DFT results

[HSE] Al5Ga3P4As4 in R3m, #160, V_P^0 center (site 3 of 4), 48-atom cell, chemical potentials of the pure elements (remark: doubtful: it includes the strain energy of another functional's geometry): defect formation enthalpy ΔH_f = 4.01 eV
[GGA-PBEsol] TiFe2Ir in F-43m, neutral Ir-on-Fe antisite (next to 4 Fe and 4 Ir), 32-atom cell, from the pure elements: defect formation enthalpy ΔH_f = 0.69 eV
[GGA-PBEsol] Ga3In4N7 in R3m, #160, Cu_i^0 center, 42-atom cell, chemical potentials of the pure elements: defect formation enthalpy ΔH_f = 2.95 eV
[N12] Fe2CoAl4 in I4/mmm, neutral Al interstitial, 28-atom cell, from the pure elements (remark: doubtful: it includes the strain energy of another functional's geometry): defect formation enthalpy ΔH_f = -1.54 eV